HSE06 hybrid DFT gives substitutional vanadium at the Hf site in free-standing monolayer 1T-HfS2 (remark: a hybrid suits the metal reservoir poorly; not checked against measurements) a formation energy when neutral (from bcc V and hcp Hf) of 2.60 eV.
PBEsol on r²SCAN geometries gives one impact of a neutral 25 eV Ar atom on Si(100)-(2×1), with one Cl on each dimer atom (incident along the normal, aimed at a point 0.1 Å from the highest Si atom, on a line that passes 0.75 Å from Cl 1.9 Å above the top and 0.10 Å from Si at the top, slab at 0 K) (remark: not checked against measurements; a longer run might end differently; one trajectory, not a mean; too near zero to tell its sign) an E_final − E_initial (relaxed slab + outgoing species at rest vs. untouched slab + free projectile) of -0.02 eV.